Calculations on NaCl-type YSb with PBEsol yield a density of states within about 0.4 eV of the Fermi energy of 0.164 states/eV per atom.
Calculations on a neutral vacancy on the W sublattice in WTiSi₄ (space group F222) (supercell size: 36 atoms) with rev-vdW-DF2 yield a density of states within about 0.4 eV of the Fermi energy of 0.339 states/eV per atom.
With RPBE, we obtain for an Ag atom occupying a Pt lattice site in Al₄CuPt (space group I422) (substitution level 1/4) a density of states within about 0.4 eV of the Fermi energy of 0.359 states/eV per atom.
With PBEsol, we obtain for a Zr atom occupying a Nb lattice site (site 1 of 5) in Nb₅Ta₃N₈ (space group Pm) (substitution level 1/10) a density of states within about 0.4 eV of the Fermi energy of 0.226 states/eV per atom.